Computed values

At the LDA level, the (101) facet of CoPtSi₄ (P4/mmm) (12.8 Å thick film) (remark: doubtful: it includes the strain energy of another functional's geometry) shows a surface energy of 1.33 J/m².
According to PET-OMAD-S+D3(BJ) (machine-learned potential), the (11-20) facet of wurtzite magnesium telluride (P6₃mc) (6.9 Å thick film) has a surface energy of 0.53 J/m².
At the PBEsol level, the (111) facet of copper (Cu) (6.2 Å thick film) shows a surface energy of 1.64 J/m². In experiments on Cu (Fm-3m), the mean surface energy is 1.725 J/m² (crystal-vapour).
According to PBE, the (110) surface of CoNiCu (I4mm) (7.0 Å film) (remark: doubtful: it includes the strain energy of another functional's geometry) has a surface energy of 2.34 J/m².
At the PBE level, the (010) facet of KSb₂ (C2/m) (8.4 Å thick film) shows a surface energy of 0.26 J/m².
According to PET-OMat-S+D3(BJ) (machine-learned potential), the (100) facet of Ga₃As₂Sb (I-4m2) (4.2 Å thick film) has a surface energy of 0.63 J/m².
According to r²SCAN, the (110) facet of copper diselenide (CuSe₂) (Pnnm) (7.9 Å thick film) (remark: doubtful: it includes the strain energy of another functional's geometry) has a surface energy of 0.51 J/m².
According to PET-OMat-S (machine-learned potential), the (110) facet of chalcopyrite zinc germanium arsenide (8.1 Å thick film) has a surface energy of 0.56 J/m².
At the LDA level, the (100) facet of Cd₂Zn₃Se₄Te (Imm2) (4.2 Å thick film) (remark: doubtful: it includes the strain energy of another functional's geometry) shows a surface energy of 0.37 J/m².
According to rVV10, the (010) facet of alpha-zirconium monosilicide (3.8 Å thick film) (remark: doubtful: it includes the strain energy of another functional's geometry) has a surface energy of 1.97 J/m².
According to PET-OMAD-S (machine-learned potential), the (11-20) facet of YTeF (R-3m) (6.1 Å thick film) has a surface energy of 0.55 J/m².
According to MACE-MPA-0 (machine-learned potential), the (100) surface of MgSc2Ga2 (P4/mbm) (14.5 Å film) has a surface energy of 1.44 J/m².
At the PBEsol level, the (110) facet of CsKSe (F-43m) (14.2 Å thick film) shows a surface energy of 0.19 J/m².
At the revPBE level, the (100) facet of B₃As₂Sb (Imm2) (5.2 Å thick film) (remark: doubtful: it includes the strain energy of another functional's geometry) shows a surface energy of 1.18 J/m².
According to PET-OMat-S (machine-learned potential), the (100) surface of InGaAl2N4 (I-4) (9.1 Å film) has a surface energy of 2.39 J/m².
At the PET-OMAD-S (machine-learned potential) level, the (100) surface of Ca2Au2Pb (P4/mbm) (3.9 Å film) shows a surface energy of 0.83 J/m².
At the PBE level, the (10-10) facet of diniobium carbide (Nb₂C) (P-3m1) (10.8 Å thick film) shows a surface energy of 3.05 J/m².
According to r²SCAN, the (010) facet of TiNiGe (Pnma) (5.6 Å thick film) has a surface energy of 2.37 J/m².
According to PBEsol, the (110) facet of nickel (Ni) (8.6 Å thick film) has a surface energy of 2.74 J/m². Experimentally, Ni (Fm-3m) has a mean surface energy of 1.82 J/m².
At the SevenNet-l3i5 (machine-learned potential) level, the (001) surface of rutile-type PdF2 (P42/mnm) (6.9 Å film) shows a surface energy of 0.47 J/m².
According to SevenNet-0 (machine-learned potential), the (001) facet of cobalt (Co) (Fd-3m) (4.3 Å thick film) has a surface energy of 2.42 J/m². In experiments on Co (Fm-3m), the mean surface energy is 1.95 J/m² (solid at melting point).
According to PET-OMat-S (machine-learned potential), the (11-20) facet of SnSiC₂ (R3m) (10.0 Å thick film) has a surface energy of 1.75 J/m².
According to PW91, the (110) facet of Zn₃SO₂ (Cmc2₁) (10.4 Å thick film) (remark: doubtful: it includes the strain energy of another functional's geometry) has a surface energy of 0.68 J/m².
At the PBE level, the (010) facet of GeSc₂Se₂Te₂ (Imm2) (14.2 Å thick film) (remark: doubtful: it includes the strain energy of another functional's geometry) shows a surface energy of 0.25 J/m².